Q: What does transition-state theory on rev-vdW-DF2//r2SCAN+rVV10 give for the reaction Mo(CO)6 → Mo(CO)5* + CO* at a full inhibitor layer of 1,2,4-triazole (bound by triazole → C2H3N3*; 2.7 per nm²) on bare tungsten(110) (1.48 nm² cell, gas at 10 Pa) (remark: not checked against measurements; an unconfirmed saddle; with estimated vibrations)?
A: The log10 of the rate constant of the reaction from the adsorbed state in s⁻¹ (250 °C) is 13.0.

Q: What does B2GP-PLYP-D3(BJ)//ωB97X-D3(BJ) give for the gas-phase electron-impact dissociative ionization e + Nb(O)H2 → Nb(O)H⁺ + H + 2e (remark: not checked against measurements)?
A: The thermochemical threshold energy at 0 K is 10.36 eV.

Task: estimate the ωB97M(2)//PBE0-D3(BJ) result for the gas-phase reaction Ta(nPr)F4 → TaF4 + nPr.
Answer: bond dissociation enthalpy at 298 K 284.8 kJ/mol

Task: estimate the ωB97M-V//ωB97X-D3(BJ) result for the gas-phase dissociation TaF5(thf)⁺ (in loosely held pieces) → TaF5⁺ + THF (thf: tetrahydrofuran) (remark: not checked against measurements).
Answer: dissociation energy at 0 K 4.46 eV

Task: estimate the r2SCAN on HSE06 geometries result for a substitutional iron impurity at the titanium site in anatase TiO2 (I41/amd) (charge +1, spin 3/2, about D2d symmetry, nucleus: O with 3 Ti at 1.88 to 1.99 Å, 4.21 Å from the atom with the most spin, mean of 4 alike) (remark: a lower, rearranged state exists; in a test radical the isotropic part was over 25% off the all-electron value).
Answer: isotropic ¹⁷O hyperfine coupling a 0.33 MHz and axial ¹⁷O hyperfine coupling b (A∥ = a + 2b) 0.27 MHz

Task: estimate the r2SCAN+rVV10 result for the reaction SiHCl* → SiCl* + H* (decomposition of an adsorbed fragment; the group's H moves to a surface Ge atom that is bonded to its site) bridging neighbouring atoms of two dimers in one row (Ge and Ge) on otherwise clean Si(001)-2×1, with its top layer of Ge (2.36 nm² cell).
Answer: H-Ge distance at the transition state (a bond that the reaction forms) 1.69 Å, Si-H distance at the transition state (a bond that the reaction breaks) 2.04 Å and lower bound on the transition state's imaginary frequency 516 cm-1

Q: What does r2SCAN+rVV10 give for CH4 adsorbed on a β-Si3N4(0001) surface terminated with 6.0 NH2 nm⁻² and 6.0 NH nm⁻² (coverage 0.67 per nm², intact)?
A: The shortest nonbonded distance from adsorbate H to surface N is 2.87 Å and the largest change in C-H bond length on adsorption is 0.002 Å.

Task: estimate the RPBE//rev-vdW-DF2 result for the reaction SiF2* → SiF* + F* on Ni-terminated δ-Ni2Si(100) (axes b < a < c).
Answer: activation barrier from the adsorbed reactant 1.00 eV and energy of the transition state relative to the gas-phase reactant -0.76 eV

Q: What does ωB97M-V//PBE0-D3(BJ) give for the gas-phase reaction CH2F2 → CHF2 + H (remark: not checked against measurements)?
A: The reaction enthalpy at 298 K is 422.7 kJ/mol.

Q: What does dielectric-dependent range-separated hybrid r2SCAN give for Nb on Hf's site in free-standing monolayer 1T-HfSe2?
A: The most stable charge with Fermi level in mid gap is 0.00 e, the highest stable charge is 1 e and the lowest stable charge is -2 e.

Q: What does RPBE on r2SCAN geometries give for Mg substituting for Mo at the (112) coherent twin boundary in Mo (Im-3m) (remark: not checked against measurements)?
A: The segregation energy (on the site nearest the fault plane, negative if bound) is 0.029 eV and the segregation energy (on the lowest site near the fault, negative if bound) is -0.002 eV.

Q: What does PBEsol + dilute-defect thermodynamics give for a vacant silicon site in Ta2Si (I4/mcm) (remark: not checked against measurements)?
A: The effective formation energy at low temperature (stoichiometric crystal) is 2.51 eV.

Q: What does optB88-vdW//r2SCAN+rVV10 give for the reaction C5H7O2* + H* → Hacac at a full inhibitor layer of acetylacetone (enol) (bound by Hacac + OH* → C5H7O2* + H2O; 2.8 per nm²) on Cu2O(100) with bridging OH at an areal density of 5.6/nm², standing in for copper's native oxide (1.43 nm² cell) (remark: r2SCAN+rVV10 missed its lab check on layers' densities and losses)?
A: The reaction energy (to the adsorbed products) is 1.74 eV, the reaction energy (to the separated products) is 3.06 eV and the desorption energy of the gaseous product is 1.33 eV.

Q: What does PBEsol give for B-doped Cu(111)/bcc Ta(110) coincidence interface (one solute atom per 0.78 nm², matched at 14:10 surface cells, rotated by 10.2°, Ta strained by 3.1% and -2.7%) (remark: the same calculation in r2SCAN missed its lab check; an idealized interface, with no sites tried inside the Ta; the conductor would break within itself first)?
A: The Rice-Wang change in the work of separation per solute atom (negative if embrittling) (solute on the Ta fracture surface) is 0.13 eV.

Task: estimate the CCSD(T)//ωB97X-D3(BJ) result for the formation of the HfF2Cl⁺/F⁻ ion pair in electron collisions with free HfF3Cl molecules (remark: not checked against measurements).
Answer: thermochemical threshold energy at 0 K 11.54 eV

Q: What does LAK on r2SCAN geometries give for an O atom (bonded to 1 In, 1 Ga and 1 Zn; 2.96 Å from the defect) at an O vacancy holding one H (charge -1; as H on metal; the missing O was bonded to 1 In and 2 Zn; nearest metals Zn at 1.9 Å, In at 2.4 Å, Zn at 2.8 Å, Ga at 3.2 Å and Ga at 3.4 Å) in a-InGaZnO4 (low density, 5.24 g/cc) (remark: such values missed their lab check; a learned potential made the glass; metals trap two of the electrons, and in HSE06 such forms are almost never as stable as charge +1)?
A: The quadrupole coupling C_Q of ¹⁷O is 4.02 MHz.